| Crystal | Space group | Theory | Cell volume per atom [A^3/atom] |
|---|---|---|---|
| monoclinic Pd₄PtNb | P2/m, no. 10 | MACE-MPA-0 (machine-learned potential) | 15.7 |